Simulation summary

r2SCAN meta-GGA run on diamond-cubic Ge (Fd-3m), Ga on Ge's site next to a vacancy of Ge, at the measured lattice, charge -3 (remark: such values missed their lab check; one k-point can split like atoms by about 0.3 eV) finished: initial-state ΔE_B(Ge 2p) w.r.t. perfect crystal (avg. of 2 atoms at r = 4.9 Å from defect center, higher-valued of 2 site types at this r) = -0.59 eV, Ge 2p ΔBE (initial state, defective minus perfect crystal, 3-atom average at 5.0 Å from the defect center) = -0.35 eV